DFT results

1. Ba3BiO in Pm-3m, (111) biaxial strain, ε∥ = +2%, ε⊥ = 0: vdW-DF3-opt1 electronic DOS in a window of about ±0.2 eV centered on the Fermi energy 0.553 states/eV per atom, strain energy Es 7.046 meV atom⁻¹, ⟨σ∥⟩ (tension positive) 1.814 GPa
2. Zn3Pb2S4Se in I-4m2: hybrid DFT (HSE06) calculated minimum direct band gap 1.551 eV
3. GdCdAsO in P4/nmm, in the GdZnAsO lattice: hybrid DFT (HSE06) largest local spin magnetic moment μ_spin 6.846 μB
4. TiSn3Se8, nanosheet, in-plane uniaxial ε = +1.5%, ⊥ shortest lattice translation, other dimensions kept constant: MS0 calculated minimum direct band gap 0.907 eV
5. Ni2AgCuSn4 in P-3m1: AM05 electronic DOS in a window of about ±0.2 eV centered on the Fermi energy 0.415 states/eV per atom
6. CuNCO in P21/m, ε_biax = -0.75% in the (001) plane: TPSSh calculated minimum direct band gap 3.972 eV
7. Al5Ag in Pmma: r2SCAN+SOC volume 16.4 Å³/atom
8. InPbSb in P63mc, ε_biax = -1.5% in the (0001) plane: DFT (r2SCAN) perpendicular strain ε⊥ along the (0001) normal 1.223 %
9. NdIrSb in I41md: DFT (PBEsol) a-axis length 4.108 Å, lattice parameter c 16.67 Å, crystal density 10.82 g/cm3, average nearest-neighbor distance 2.740 Å, shortest center-to-vertex distance in the Ir coordination polyhedron 2.576 Å, longest Ir–X distance (X = first-shell neighbor) 2.598 Å
10. SnGeO3 in Cmcm: MACE-MPA-0 (machine-learned potential) heat of formation -1.51 eV atom⁻¹
11. HgMg4Se2Te3 in R3m, uniaxial [11-20] strain of +0.8%: MACE-MPA-0+D3(BJ) (machine-learned potential) strain energy Es 0.231 meV atom⁻¹, uniaxial stress (+ tensile, − compressive) 0.301 GPa
12. Li2SnF6 in P321, (10-10) biaxial strain, ε∥ = +2%, ε⊥ = 0: hybrid DFT (HSE06) calculated band gap 7.95 eV
13. C13H9NSe in P212121, under 2 GPa: HISS calculated minimum direct band gap 3.294 eV
14. Ag4InBi in F-43m: WC heat of formation 0.02 eV atom⁻¹
15. MgAg2Sn in P4/mmm: DFT (LDA) lowest zone-center optical phonon frequency (negative if imaginary) 84.45 1/cm
16. TiFePd2 in I4/mmm: optB86b-vdW net magnetic moment μ 0.57 μ_B/atom